With r2SCAN meta-GGA, we obtain for NaBPO4F [Cc] a ρ of 2.57 g/cm3, an E_hull (compound itself excluded from the hull) of 7 meV/atom and a cohesion energy of 5.46 eV/atom.
Calculations on Fe3IrN [Pm-3m] with r2SCAN meta-GGA yield a cell volume per atom of 11.3 Å3/atom.
Calculations on CdMnS2 [P3m1] with r2SCAN meta-GGA yield a cell volume per atom of 23.5 Å3/atom.
With PBE+U, we obtain for NaFe2OF5 [Imm2] a largest site-resolved magnetic moment of 3.74 μB, a magnetic polarization J of 0.00 T and a min(E_non-FM) − EFM of -256 meV per magnetic atom.